Simulation summary

Crystal; Symmetry; System; Theory; Computed VBM–CBM gap [eV]
AgCu₃; -; (110) thin film, ~8 Å thick ({100} of the parent cubic lattice), outermost Ag replaced by In; HSE03; 0.00
Ta8Pt; I4/mmm; (100) surface, 9.6 Å film; HSE06; 0.00